Crystal; Space group; Case; Functional; Electronic density of states near the Fermi level (within about 0.4 eV) [states/eV per atom]
Pd3NiSi4; Pm; Zn-for-Si substitution (Zn_Si) (site 2 of 4), 1/16 substitution; MS1; 0.263